Computed values

Na4NiO4 (C2/m)
functional: GGA-PBEsol
magnetic moment: 0.2 μB/atom

Ba3N2 (P-3m1)
functional: r2SCAN+D3(BJ)-ATM
formation energy: -0.6 eV/atom
measured: Ba3N2 (phase not stated): formation enthalpy -86.9 kcal/mol (298 K)